Simulation summary

| crystal | system | method | remark | result |
|---|---|---|---|---|
| Ta at the Σ9 (111)/(-1-15)[1-10] asymmetric tilt grain boundary in fcc Cu | one solute atom per 1.00 nm² | RPBE | only its sign in r2SCAN was checked against measurements | Rice-Wang change in work of separation per solute atom, solute at its most stable site on either fracture surface (negative if embrittling) 0.16 eV |
| Pd-for-Al substitution at the (211) twin boundary in θ-CuAl₂ | area per solute atom of 0.74 nm² | RPBE | not checked against measurements | Rice-Wang change in work of separation per solute atom, solute at its most stable site on either fracture surface (negative if embrittling) -0.09 eV |
| Au at the Cu(111)/3C-SiC(111) coincidence interface with Si-terminated SiC | 0.72 nm² of interface per solute atom, surface cell ratio 13:9, relative rotation 13.9°, residual SiC strain -1.4% / -1.4% | DFT (PBEsol) | the same calculation in r2SCAN missed its lab check; an idealized interface, with no sites tried inside the SiC; the conductor would break within itself first | Rice-Wang change in work of separation per solute atom, solute on the Cu fracture surface (negative if embrittling) -0.25 eV |
| Si→Ru substitution at the coincident-site-lattice interface of C54 TiSi₂(001) and body-centered cubic Ta(110) | area per solute atom 1.18 nm², surface unit cell ratio 6:15, rotation angle 10.7°, Ta strain 1.6% and 0.2%, axis convention a < b < c | RPBE | the same calculation in r2SCAN missed its lab check; an idealized interface, with no sites tried inside the Ta; the conductor would break within itself first | Rice-Wang ΔW_sep per solute, solute retained on the cleaved TiSi₂ surface (< 0 embrittling) 0.12 eV |
| Co substituting for Si at the tetragonal MoSi₂(110)/Ti-terminated TiN(111) coincidence interface | 0.71 nm² of interface per solute atom, surface cell ratio 4:9, relative rotation 0.1°, residual TiN strain 0.9% / 0.6% | r2SCAN meta-GGA | this method missed its lab check; an idealized interface, with no sites tried inside the TiN; the conductor would break within itself first | Rice-Wang ΔW_sep per solute, solute retained on the cleaved MoSi₂ surface (< 0 embrittling) -0.62 eV; segregation-induced change in W_sep per unit area (solute staying on the MoSi₂ fracture surface) -0.14 J m-2 |
| NiSi₂(111)/TiN(111) coincidence interface with Si and Ti terminations respectively, Cu on a Si site | 0.88 nm² of interface per solute atom, surface cell ratio 7:12, relative rotation 10.9°, residual TiN strain -2.8% / -2.8% | RPBE | the same calculation in r2SCAN missed its lab check; an idealized interface, with no sites tried inside the TiN; the conductor would break within itself first | Rice-Wang ΔW_sep per solute, solute retained on the cleaved NiSi₂ surface (< 0 embrittling) 0.05 eV |
| oxygen at the Σ13 (510)[001] symmetric tilt boundary of body-centered cubic W | area per solute atom of 0.77 nm² | DFT (PBEsol) | only its sign in r2SCAN was checked against measurements; the fracture surfaces are metastable | Rice-Wang change in work of separation per solute atom, solute at its most stable site on either fracture surface (negative if embrittling) -2.01 eV |
| interfacial S replacing Si in the CSL-matched interface of Ru(0001) with B20 CoSi(001) | one solute atom per 0.96 nm², with Ru strained 2.5% and -1.4% to fit a 5:15 surface-cell match at 11.6° rotation | r2SCAN meta-GGA | this method missed its lab check; an idealized interface, with no sites tried inside the Ru; r2SCAN probably overstates its magnetism; the host has moments that may be an artifact; the interface was relaxed in a higher electronic state; the conductor would break within itself first | Rice-Wang change in work of separation per solute atom, solute on the Ru fracture surface (negative if embrittling) -1.78 eV; work of separation with solute minus that without, per area (solute on the Ru side of the fracture) -0.30 J m-2 |